DFT results

Formula; Symmetry; System; Functional; Remark; Result
HfNi2Si2; I4/mmm; +1.5% uniaxial strain along [100]; PBEsol; -; volume 13.3 Å³ per atom
Al3P2Sb; Immm, orthorhombic; -; PBEsol+D3; doubtful: it includes the strain energy of another functional's geometry; formation energy -0.23 eV per atom